First-principles data

PET-OMat-S (machine-learned potential) run on NbRuO4 (space group Cmmm, No. 65) finished: atomic volume = 11.6 Å³ per atom
revPBE run on ScGeSbTe4 (space group F222) finished: atomic volume = 32.4 Å³ per atom